Computed values

compound & symmetry & functional & bulk modulus [GPa] \\
\hline
Mg5ZnSe & P4/mmm & SevenNet-l3i5 (machine-learned potential) & 46 \\
CoPd3Si8 & Pm-3m & SevenNet-0 (machine-learned potential) & 127 \\
Rb2TaSBr5 & I4mm & DFT (PBEsol) & 13 \\
LiSbS2 & Pnma & rVV10 & 34 \\